Calculated properties

With PBE+D3, we obtain for Cd4SbB3O10 (Cm) a cell volume per atom of 12.6 Å³ per atom.

Calculations on PdBe (Pm-3m, no. 221) (at the lattice parameters of BeNi) with PBEsol yield an average nearest-neighbour interatomic distance of 2.238 angstrom and a mean bond length between the Pd site and its 8 nearest neighbours of 2.238 angstrom.

Calculations on Ba2AsNbO6 (P4/mmm, no. 123) with PBE yield an a-axis lattice constant of 4.136 angstrom, a length of lattice vector c of 8.483 angstrom, a D_calc of 6.163 g/cc and an average nearest-neighbour interatomic distance of 2.197 angstrom.

With LDA, we obtain for MgRbF3 (Pm-3m, no. 221) (at the lattice parameters of CsMgF3) a static dielectric constant κ of 7.2.